Simulation summary

We ran DFT-PBEsol on MnPtCu2 [P4/mmm] (at 7.5 GPa) and found that its unit cell dimension a is 3.691 angstrom, its c is 3.654 angstrom, its crystallographic density D_x is 12.58 g/cm^3, its average nearest-neighbor distance is 2.597 angstrom, its minimum first-shell distance around Mn is 2.597 angstrom and its maximum distance from Mn to its first-shell neighbors is 2.610 angstrom.
When Rb2MgZnF6 [Fm-3m] is calculated with PET-MAD-S 1.6 (machine-learned potential), the v_L (polycrystal) is 5.440 km s⁻¹, the polycrystalline transverse sound velocity is 3.115 km s⁻¹ and the Debye temperature (elastic) is 431.9 K.